Task: estimate the r2SCAN+rVV10 result for the (021) surface of C12H12HoNaO12 (C2221) (ending in HO (out of CHO2) over O, half a plane of O, CO (out of CHO2) and C2H2) (remark: 4f levels left out).
Answer: ESS − EV (filled surface states) 1.55 eV and mean in-plane tensile surface stress 0.0 N/m

Q: What does r2SCAN+U give for the (21-34) surface of lanthanum molybdenum oxide La3MoO6 (R-3, rhombohedral) (terminated by LaO over LaO and O)?
A: The ESS − EV (filled surface states) is 0.52 eV, the offset of the empty surface band minimum below the bulk CBM is 1.03 eV and the mean in-plane tensile surface stress is 0.1 N/m.

Q: What does DFT-r2SCAN give for the (10-10) surface of Cs2TcF6 (P-3m1) (ending in Cs over F)?
A: The ESS − EV (filled surface states) is 0.11 eV and the mean in-plane tensile surface stress is 0.3 N/m.

Task: estimate the DFT-r2SCAN result for a delafossite SmCuO2(11-20) slab (terminated by SmCuO2 over SmCuO2) (remark: 4f levels left out).
Answer: ESS − EV (filled surface states) 0.50 eV and mean in-plane tensile surface stress -0.4 N/m

Q: What does DFT-r2SCAN give for the (010) surface of barium niobium oxide Ba5Nb2O10 (Cmc21, orthorhombic) (terminated by O over 2 Ba and O)?
A: The ESS − EV (filled surface states) is 0.20 eV, the offset of the empty surface band minimum below the bulk CBM is 0.20 eV and the mean in-plane tensile surface stress is 0.9 N/m.

Q: What does DFT-r2SCAN give for the (102) surface of chalcopyrite BeSiN2 (I-42d) (ending in BeSiN2 over BeSiN2)?
A: The ESS − EV (filled surface states) is 1.51 eV, the offset of the empty surface band minimum below the bulk CBM is 0.56 eV and the mean in-plane tensile surface stress is -0.6 N/m.

Q: What does r2SCAN+rVV10 give for a C2H10Ga2Ge4N2O12(-111) slab (P-1, triclinic) (terminated by Ga over O)?
A: The ESS − EV (filled surface states) is 0.77 eV and the mean in-plane tensile surface stress is -0.4 N/m.

Task: estimate the DFT-r2SCAN result for a βII-lithium zinc silicate(010) slab (terminated by Li2O2 over ZnSiO).
Answer: ESS − EV (filled surface states) 0.21 eV and mean in-plane tensile surface stress -0.1 N/m

Task: estimate the DFT-r2SCAN result for the (10-1) surface of Ca2MgSi2O7 (dicalcium magnesium disilicate) (P21/c, monoclinic) (terminated by a half-occupied layer of O over Ca, a half-occupied layer of O and Mg).
Answer: ESS − EV (filled surface states) 0.22 eV, offset of the empty surface band minimum below the bulk CBM 0.76 eV and mean in-plane tensile surface stress -0.2 N/m

Q: What does r2SCAN+U give for a SrMn(SeO3)2(001) slab (P21/c, monoclinic) (terminated by MnSeO over a half-occupied layer of O, a half-occupied layer of O and O)?
A: The ESS − EV (filled surface states) is 0.12 eV, the offset of the empty surface band minimum below the bulk CBM is 0.42 eV and the mean in-plane tensile surface stress is 0.0 N/m.

Task: estimate the DFT-r2SCAN result for a La3ONSe2(010) slab (C2/m, monoclinic) (terminated by La3ONSe2 over La3ONSe2).
Answer: ESS − EV (filled surface states) 0.41 eV and mean in-plane tensile surface stress 0.1 N/m

Task: estimate the DFT-r2SCAN result for a SrSi6N8(010) slab (Imm2, orthorhombic) (terminated by 2 N over N).
Answer: ESS − EV (filled surface states) 0.48 eV, offset of the empty surface band minimum below the bulk CBM 0.65 eV and mean in-plane tensile surface stress 0.0 N/m

Q: What does DFT-r2SCAN give for the (010) surface of LiIO3 (lithium iodate) (Pna21, orthorhombic) (terminated by O over O)?
A: The ESS − EV (filled surface states) is 0.24 eV and the mean in-plane tensile surface stress is 0.4 N/m.

Task: estimate the DFT-r2SCAN result for a NaAuS4O14(10-1) slab (P21/c, monoclinic) (terminated by a half-occupied layer of O over O, S, 2 O, a half-occupied layer of O, S, a half-occupied layer of O, O, O, NaAu, O, S, O, O, 2 O, a half-occupied layer of O and S).
Answer: ESS − EV (filled surface states) 0.18 eV and mean in-plane tensile surface stress 0.0 N/m

Q: What does DFT-r2SCAN give for the (001) surface of NaAlF4 (sodium tetrafluoroaluminate) (Cmcm, orthorhombic) (terminated by a half-occupied layer of F over NaAlF)?
A: The ESS − EV (filled surface states) is 1.01 eV, the offset of the empty surface band minimum below the bulk CBM is 0.38 eV and the mean in-plane tensile surface stress is 0.3 N/m.

Q: What does DFT-r2SCAN give for the (102) surface of CaCuSi4O10 (Egyptian blue) (P4/ncc, tetragonal) (terminated by O over O and Cu)?
A: The ESS − EV (filled surface states) is 0.13 eV, the offset of the empty surface band minimum below the bulk CBM is 0.73 eV and the mean in-plane tensile surface stress is -0.5 N/m.

Q: What does r2SCAN+rVV10 give for the (101) surface of copper indium gallium selenide CuInGa4Se8 (P-42m, tetragonal) (terminated by Se over Se and Ga)?
A: The ESS − EV (filled surface states) is 0.14 eV and the mean in-plane tensile surface stress is 0.3 N/m.

Task: estimate the DFT-r2SCAN result for the (010) surface of potassium chromium sulfide KCr5S8 (C2/m, monoclinic) (terminated by KCr5S8 over KCr5S8).
Answer: ESS − EV (filled surface states) 0.31 eV, offset of the empty surface band minimum below the bulk CBM 0.40 eV and mean in-plane tensile surface stress 0.1 N/m

Task: estimate the DFT-r2SCAN result for a SrAlB3O7(221) slab (Cmme, orthorhombic) (terminated by a half-occupied layer of O over a half-occupied layer of O and BO).
Answer: ESS − EV (filled surface states) 1.61 eV, offset of the empty surface band minimum below the bulk CBM 0.29 eV and mean in-plane tensile surface stress 0.9 N/m

Task: estimate the DFT-r2SCAN result for the (100) surface of strontium yttrium gallium sulfide Sr2YGaS5 (Cmc21, orthorhombic) (terminated by Sr2YGaS5 over Sr2YGaS5).
Answer: ESS − EV (filled surface states) 0.43 eV and mean in-plane tensile surface stress 0.0 N/m

Q: What does DFT-r2SCAN give for the (01-2) surface of yttrium zirconium oxide Y4Zr3O12 (P-1, triclinic) (terminated by 3 O over O)?
A: The ESS − EV (filled surface states) is 0.45 eV and the mean in-plane tensile surface stress is 1.9 N/m.

Q: What does DFT-r2SCAN give for a cubic chromium nitride(210) slab (terminated by CrN over CrN)?
A: The ESS − EV (filled surface states) is 0.27 eV and the mean in-plane tensile surface stress is 2.2 N/m.

Q: What does DFT-r2SCAN give for a CaSi2B2O8(001) slab (P-1, triclinic) (terminated by O over 2 O)?
A: The ESS − EV (filled surface states) is 0.41 eV, the offset of the empty surface band minimum below the bulk CBM is 1.17 eV and the mean in-plane tensile surface stress is 3.7 N/m.

Task: estimate the DFT-r2SCAN result for a SnNb(PO4)3(11-20) slab (R3c, rhombohedral) (terminated by 4 O over P and 2 P).
Answer: ESS − EV (filled surface states) 2.72 eV and mean in-plane tensile surface stress 1.1 N/m